Computed values

AlCl3/diamond(111) with 1 ML of H atop the surface C atoms, adsorbed as the whole molecule, 1.14 per square nanometre by r²SCAN+rVV10 => deformation energy of the surface 0.02 eV, deformation energy of the adsorbate 0.07 eV, interaction energy of the deformed adsorbate and surface -0.56 eV, nonlocal dispersion term of the adsorption energy -0.33 eV, zero-point energy change on adsorption 0.01 eV, highest harmonic wavenumber of the adsorbate 600 cm-1
HfCl4 adsorbed on chlorinated α-Al2O3(0001), with 5.1 terminal Cl and 5.1 bridging OH per nm², coverage 0.73 per nm², intact by r²SCAN+rVV10 => deformation energy of the surface 1.24 eV, deformation energy of the adsorbate 0.99 eV, interaction energy of the deformed adsorbate and surface -2.58 eV, nonlocal dispersion term of the adsorption energy -0.45 eV, zero-point energy change on adsorption 0.02 eV, highest harmonic wavenumber of the adsorbate 401 cm-1
NEt3 adsorbed on W(110), with half a layer of O in threefold hollows (2×1), adsorbed as the whole molecule, 0.88 per square nanometre by r²SCAN+rVV10 => deformation energy of the surface 0.04 eV, deformation energy of the adsorbate 0.26 eV, interaction energy of the deformed adsorbate and surface -1.20 eV, nonlocal dispersion term of the adsorption energy -0.63 eV
tBuNH2 adsorbed on bare anatase TiO2(101), adsorbed as the whole molecule, 0.86 per square nanometre by r²SCAN+rVV10 => deformation energy of the surface 0.29 eV, deformation energy of the adsorbate 0.03 eV, interaction energy of the deformed adsorbate and surface -1.89 eV, nonlocal dispersion term of the adsorption energy -0.34 eV
adsorbed N atom on the bare (110) surface of GaAs, areal density of adsorbates: 0.74 nm⁻² by r²SCAN+rVV10 (remark: a bond of the surface opens) => deformation energy of the surface 1.73 eV, interaction energy of the deformed adsorbate and surface -4.97 eV, nonlocal dispersion term of the adsorption energy -0.07 eV, zero-point energy change on adsorption 0.09 eV, highest harmonic wavenumber of the adsorbate 804 cm-1
adsorbed CH2F2 on bare Ir(111), adsorbed as the whole molecule, 0.98 per square nanometre by r²SCAN+rVV10 => deformation energy of the surface 0.00 eV, deformation energy of the adsorbate 0.00 eV, interaction energy of the deformed adsorbate and surface -0.33 eV, nonlocal dispersion term of the adsorption energy -0.21 eV, zero-point energy change on adsorption 0.01 eV, highest harmonic wavenumber of the adsorbate 3096 cm-1
pyridine adsorbed on bare α-MoO3(010), adsorbed as the whole molecule, 0.77 per square nanometre by r²SCAN+rVV10 => deformation energy of the surface 0.02 eV, deformation energy of the adsorbate 0.01 eV, interaction energy of the deformed adsorbate and surface -0.38 eV, nonlocal dispersion term of the adsorption energy -0.22 eV
SiH3(NiPr2) adsorbed on hydroxylated monoclinic HfO2(-111), with 2.3 terminal OH, 2.3 bridging OH and 2.3 H2O per nm², coverage 0.76 per nm², intact by r²SCAN+rVV10 => deformation energy of the surface 0.06 eV, deformation energy of the adsorbate 0.05 eV, interaction energy of the deformed adsorbate and surface -0.91 eV, nonlocal dispersion term of the adsorption energy -0.45 eV